r²SCAN gives Al2 As1 Ga1 Sb2 (space group Imm2, orthorhombic) (remark: without LO-TO splitting) a highest zone-center phonon frequency of 351 cm⁻¹.
GGA-PBE gives Ag5 Bi4 In3 (space group Pmm2, orthorhombic) (remark: doubtful: it relaxed to a cell whose proportions differ from the given one's by over 8%) a formation energy of 0.09 eV per atom.
GGA-PBE gives YPt2Sb2 (space group I4/mmm) a calculated band gap of 0.00 eV.
SevenNet-l3i5 (machine-learned potential) gives Co2Ni2GeSi3 (space group Pm) (remark: doubtful: it relaxed to a cell whose proportions differ from the given one's by over 8%) a volume of 12.3 Å³ per atom.